PET-OMat-S (machine-learned potential) predicts that In3Au7 in C2 has an E_f of -0.1 eV/atom.
vdW-DF-cx predicts that CoRhRuTa in Pmmm (at 7.5 GPa) has a mean atomic volume of 13 A^3/atom.
HSEsol predicts that OsPAs in Pmn21 (at 4 GPa) has a theoretical E_g^dir of 1.728 eV.
DFT (PBE) gives GaBAsSb in R3m a frequency of the lowest Γ-point optical mode (negative values denote imaginary frequencies) of 31.34 cm^-1.
PET-MAD-S 1.6 (machine-learned potential) predicts that AgAlTe2 in R-3m (on the lattice of AuAlTe2) has a frequency of the lowest Γ-point optical mode (negative values denote imaginary frequencies) of 66.73 cm^-1.
DFT (PBE) gives MoHfN2 in P-3m1 a frequency of the lowest Γ-point optical mode (negative values denote imaginary frequencies) of 149.0 cm^-1.
DFT (LDA) gives CdNa6I8 in Fm-3m a theoretical E_g^dir of 2.431 eV.
PET-MAD-S 1.6 (machine-learned potential) gives Hf5SiN8 in I-4 (at 8 GPa) a mean atomic volume of 12 A^3/atom.
DFT (PBEsol) predicts that SnPb in R-3m (+3% biaxial strain in the (10-10) plane) (remark: doubtful) has a ΔE vs. the undeformed cell of 3.558 meV atom⁻¹.
WC gives WVO4 in Pc (remark: doubtful: it includes the strain energy of another functional's geometry) an E_f of -2.3 eV/atom.
PET-OMat-S (machine-learned potential) predicts that Bi2PbHg in P4/mmm has a frequency of the lowest Γ-point optical mode (negative values denote imaginary frequencies) of 34.04 cm^-1.
DFT (PBE) gives Al4As3Sb in Cm a mean atomic volume of 25 A^3/atom.